Simulation summary

Q: What does r²SCAN give for Ba<sub>2</sub>Ni<sub>3</sub>PdP<sub>8</sub> [No. 115]?
A: The density is 5.276 g/cm³, the mean distance to the nearest neighbour is 2.367 Å, the lattice constant a is 6.575 Å, the lattice constant c is 5.860 Å, the mean distance from Pd to its 4 nearest neighbours is 2.355 Å and the mean distance from Ni to its 4 nearest neighbours is 2.215 Å.

Q: What does SG4 give for an I substitutional on Se in Zr<sub>3</sub>S<sub>5</sub>Se [No. 1] (1 in 4) (remark: doubtful: it includes the strain energy of another functional's geometry)?
A: The substitution energy is 0.02 eV.

Task: estimate the r²SCAN result for a (110) slab of AuAg<sub>4</sub> (about 9 Å thick ({210} on the underlying cubic axes), with Cu for the outermost Ag) (remark: doubtful).
Answer: density of states within about 0.2 eV of the Fermi level 0.307 states/eV per atom

Task: estimate the GGA-PBEsol result for Ca<sub>5</sub>ZnO<sub>6</sub> [No. 12].
Answer: energy of formation -2.73 eV/atom

Task: estimate the r²SCAN result for a neutral Sb interstitial in LaPt<sub>3</sub>Sb [No. 107] (25-atom cell).
Answer: density of states within about 0.4 eV of the Fermi level 0.441 states/eV per atom

Task: estimate the PET-OMat-S (machine-learned potential) result for a neutral Al vacancy (site 1 of 2) in HgAl2S4 [I-4] (35-atom cell, from the pure elements).
Answer: defect formation energy 6.12 eV

Task: estimate the DFT-LDA result for the SrHfPt (100) surface [No. 129] (7.0 Å film).
Answer: work function 2.55 eV

Q: What does HSE12 give for a freestanding sheet of AuHS [No. 39] (1 layer)?
A: The ionization energy is 5.54 eV.